{"formula": "Ga4Ag6Mg", "sg": "P-6m2", "xc": "r²SCAN", "width of hyperbolic range [eV]": 0.00, "mean interband ε2 from 800 to 2500 nm": 43}
{"formula": "Ga5Mg4Sc", "sg": "P4/mmm", "xc": "r²SCAN", "mean Bader basin volume (Sc) [Å³]": 12.6, "mean Bader basin volume (Mg) [Å³]": 6.5, "mean Bader basin volume (Ga) [Å³]": 29.4}
{"formula": "Al3Ga2O8", "sg": "C2/m", "xc": "r²SCAN", "electrons per atom (filled shells, O 2p)": 5.0, "band centre from the Fermi level (filled shells, O 2p) [eV]": -2.86}
{"formula": "AgRuS2O8", "sg": "C2/m", "xc": "r2SCAN shifted to the HSE06 gap", "refractive index at 589 nm (at 20° from a)": 1.84, "refractive index at 589 nm (at 19° from c)": 1.96, "refractive index at 589 nm (along b)": 2.01}
{"formula": "Ca2TaVO6", "sg": "P-1", "xc": "r2SCAN+U", "elastic constant (C44) [GPa]": 84.8, "elastic constant (C55) [GPa]": 85.1, "elastic constant (C66) [GPa]": 126, "elastic constant (C14) [GPa]": 10.9, "elastic constant (C15) [GPa]": -6.5, "elastic constant (C16) [GPa]": 4.8}
{"formula": "Na2PbNpO6", "sg": "P21/c", "xc": "r²SCAN", "computed band gap [eV]": 1.40}
{"formula": "Co2Tb2I", "sg": "P6_3/mmc", "xc": "r²SCAN", "interband ε2 (3 eV)": 10, "interband ε2 (5 eV)": 7.0}
{"formula": "FeNbTa", "sg": "I4mm", "xc": "r²SCAN", "plasma frequency [eV]": 4.63, "rms Fermi velocity [×10⁵ m/s]": 5.54, "resistivity times mean free path [×10⁻¹⁶ Ω m²]": 13.7, "lowest plasma frequency [eV]": 3.89, "highest plasma frequency [eV]": 4.95, "resistivity times mean free path along best axis [×10⁻¹⁶ Ω m²]": 12.0}